Task: estimate the r2SCAN+rVV10 result for a slab model of the orthorhombic Pca21 Hf0.5Zr0.5O2 (011) surface (free-standing, 5 cation layers) (P ∥ c, alternating Hf/Zr planes, unpassivated) (remark: not checked against measurements; it may have no barrier to the lower form; only metastable).
Answer: projection of the mid-slab polar displacement onto its bulk direction, normalized by the bulk magnitude 78 %, magnitude of the in-plane relative cation–anion displacement in the middle of the slab 0.243 angstrom and out-of-plane cation displacement relative to the anions at the slab centre (towards the positive face) 0.081 angstrom

Task: estimate the r2SCAN+rVV10 result for a substrate-free ultrathin HfO2 film (polar orthorhombic Pmn21 parent phase, (010) orientation, 2 cation layers) (Miller indices referred to a 3.4 × 5.1 × 3.8 Å cell, clean surface) (remark: not checked against measurements).
Answer: projection of the mid-slab polar displacement onto its bulk direction, normalized by the bulk magnitude 92 %, magnitude of the in-plane relative cation–anion displacement in the middle of the slab 0.290 angstrom and magnitude of the cation off-centring relative to the anions, perpendicular to the surface, at the centre of the film 0.000 angstrom